1. tetragonal SrWS$_{4}$ (space group I4$_{1}$/a): PBE0+SOC (remark: without LO-TO splitting) highest-frequency Γ mode without LO–TO splitting 493 cm⁻¹
2. rhombohedral Zr$_{2}$Co$_{3}$Al (space group R-3m): HSE06 (remark: without LO-TO splitting) highest-frequency Γ mode without LO–TO splitting 440 cm⁻¹
3. cubic Ca$_{2}$PdAu (space group Fm-3m), -1% biaxial strain in the (110) plane: PET-OMat-S (machine-learned potential) (remark: without LO-TO splitting) highest-frequency Γ mode without LO–TO splitting 208 cm⁻¹
4. monoclinic SrGeNb$_{2}$O$_{8}$ (space group C2/m): PBEsol (remark: without LO-TO splitting) highest-frequency Γ mode without LO–TO splitting 900 cm⁻¹